DFT results

Mg2Al2Te2Se3 [P-3m1] was studied in r2SCAN+rVV10, where its electron effective mass equals 0.36 m_e.

C14H14O4 [P2_1, monoclinic] was studied in r2SCAN+rVV10, where its mean Bader charge (C) equals 0.27 e, its mean Bader charge (H) equals 0.06 e and its mean Bader charge (O) equals -1.16 e.

Within r2SCAN+rVV10, LaAmCl4 [C2/c, monoclinic] is found to have a nearest neighbours (Am–Cl) of 2.95 Å and a nearest neighbours (La–Cl) of 2.95 Å.

La3AgIn2 [P4/mmm, tetragonal] was studied in r2SCAN, where its magnetic moment equals 0.07 μB/atom.

La2BiH3 [C2/m, monoclinic] was studied in r2SCAN, where its formation energy equals -0.88 eV/atom.

Within r2SCAN, Li4CaB10O16(OH)4 [Pnc2, orthorhombic] is found to have an electron density of states mass of 0.81 m_e, an effective density of conduction states at 300 K of 1.8e+19 per cm³, a distance to the next conduction band of 0.75 eV, a hole mass of 5.9 m_e, a hole density of states mass of 4.3 m_e and an effective density of valence states at 300 K of 2.2e+20 per cm³.

Within r2SCAN, La5Ta2O12 [C2/m, monoclinic] is found to have a bulk over shear modulus of 2.55, a longitudinal sound speed of 5.57 km/s, a transverse sound speed of 2.82 km/s, a mean sound speed of 3.16 km/s, a Debye temperature of 377 K and a minimum lattice thermal conductivity of 1.0 W/(m K).

Within r2SCAN, ScPaTi2O8 [I-4] is found to have a volume of 11.3 Å³/atom.

La3Ir2CuIn3 [P-62m] was studied in r2SCAN, where its unscreened plasma energy of free electrons equals 3.71 eV, its least unscreened plasma energy over polarisations equals 2.81 eV, its lowest plasmon equals 12.74 eV, its plasmonic quality −ε1/ε2 at 633 nm equals 0.22, its sunlight absorbed by an opaque piece equals 41 % and its daylight through a 10 nm film equals 25 %.

TbFe5P3 [Pnma, orthorhombic] was studied in r2SCAN, where its mean Bader charge (Tb) equals 1.56 e, its mean Bader charge (Fe) equals 0.42 e and its mean Bader charge (P) equals -1.22 e.

NaH2I [Pmmn] was studied in HSE06, where its theoretical least direct gap equals 5.11 eV, its theoretical band gap with spin-orbit coupling equals 4.78 eV and its theoretical least direct gap with spin-orbit coupling equals 4.78 eV.

MnAu2Br6 [C2/c, monoclinic] was studied in r2SCAN+U+rVV10, where its nearest neighbours (Au–Br) equals 2.46 Å and its nearest neighbours (Mn–Br) equals 2.46 Å.

Bi14WO24 [P1, triclinic] was studied in r2SCAN with spin–orbit coupling, where its valence spin splitting equals 51 meV, its conduction spin splitting equals 18 meV and its conduction spin splitting coefficient α equals 0.20 eV Å.

CaLa7Y4 [P-1, triclinic] was studied in r2SCAN, where its states at the Fermi level equals 1.05 per eV per atom.

TaCrP [Pnma, orthorhombic] was studied in r2SCAN, where its resistivity times mean free path along worst axis equals 30.0 ×10⁻¹⁶ Ω m² and its spin polarisation of current equals -42 %.

PbSmInBr6 [P-31c, trigonal] was studied in r2SCAN+rVV10, where its distance to the next valence band equals 0.00 eV.

La2MgPt3Ga4 [P-4m2, tetragonal] was studied in r2SCAN, where its states at the Fermi level equals 0.54 per eV per atom.

Within r2SCAN, Mg8Zr [I4/mmm, tetragonal] is found to have an electrons per atom (filled shells, Zr 4d) of 3.9 and a band centre from the Fermi level (filled shells, Zr 4d) of -1.13 eV.

Within r2SCAN, HfAu4Zn2 [R-3m, rhombohedral] is found to have a mean Bader basin volume (Hf) of 13.1 Å³, a mean Bader basin volume (Au) of 21.7 Å³ and a mean Bader basin volume (Zn) of 11.9 Å³.

Within r2SCAN, Hf3CuN [Cmcm, orthorhombic] is found to have a formation energy of -0.95 eV/atom.

Within r2SCAN, Gd2Ir2O7 (gadolinium iridate) [Fd-3m, cubic] is found to have a magnetic moment of 1.45 μB/atom.

Within r2SCAN, CuCo5S8 [F-43m, cubic] is found to have a states at the Fermi level per eV per atom of its element (Cu 3d) of 0.25, a states at the Fermi level per eV per atom of its element (Co 3d) of 0.33 and a states at the Fermi level per eV per atom of its element (S 3p) of 0.27.

TaWSe4 [P-6m2, hexagonal] was studied in r2SCAN+rVV10, where its field gradient Vzz (Ta) equals -17.1 ×10²¹ V/m², its field gradient's asymmetry (Ta) equals 0.00, its quadrupole coupling size (Ta) equals 1310 MHz, its highest NQR line (Ta) equals 281 MHz, its field gradient Vzz (W) equals -19.2 ×10²¹ V/m² and its field gradient's asymmetry (W) equals 0.00.

La5Sn3N [P6_3/mcm, hexagonal] was studied in r2SCAN, where its states at Fermi level with spin-orbit coupling equals 0.27 per eV per atom.